First-principles data

PBE+D3(BJ) run on La3AgSiS7 [P63], -0.5% biaxial strain in the (0001) plane finished: conduction-band effective mass = 0.97 m₀
vdW-DF2 run on InGaAlN3 [Cc] finished: conduction-band effective mass = 0.16 m₀
DFT (PBE) run on W2SSe3, 2D form (remark: doubtful) finished: conduction-band effective mass = 0.45 m₀
PW91 run on Zr2Hf2S3Se5 [P3m1], +3% biaxial strain in the (0001) plane finished: conduction-band effective mass = 0.55 m₀
LAK run on Zr2SrBaO6 [Pmm2] finished: conduction-band effective mass = 0.61 m₀
DFT (PBE) run on hexagonal yttrium oxysulfide, -1% biaxial strain in the (11-20) plane finished: conduction-band effective mass = 0.68 m₀
DFT-LDA run on MoWS2Se2 [P3m1], -1% uniaxial strain along [11-20] (remark: doubtful) finished: conduction-band effective mass = 0.50 m₀
DFT-LDA run on Sc2RbCsSe4 [C2/m], -1% uniaxial strain along [001] (remark: doubtful) finished: conduction-band effective mass = 0.61 m₀
DFT (PBEsol) run on AuK2Cl3 [P-3m1] finished: conduction-band effective mass = 0.54 m₀
GFN1-xTB (tight binding) run on B2NP [Cm], +0.75% biaxial strain in the (001) plane finished: conduction-band effective mass = 0.78 m₀
r2SCAN meta-GGA run on GaAlYLaO6 [R3], +3% biaxial strain in the (0001) plane finished: conduction-band effective mass = 0.56 m₀
DFT-LDA run on γ-triphosphorus pentanitride finished: conduction-band effective mass = 0.86 m₀
DFT (PBEsol) run on SnSi4Ge5 [I-4], +1% uniaxial strain along [001] finished: conduction-band effective mass = 0.26 m₀
DFT (PBEsol) run on Al3PAs2 [Imm2] (remark: doubtful) finished: conduction-band effective mass = 0.31 m₀
DFT (PBEsol) run on GeSnO4 [P63mc], on the lattice of GeTiO4 finished: conduction-band effective mass = 0.36 m₀
r2SCAN meta-GGA run on Al2In3Sc2N7 [R3m], +1.5% uniaxial strain along [0001], other dimensions held finished: conduction-band effective mass = 0.56 m₀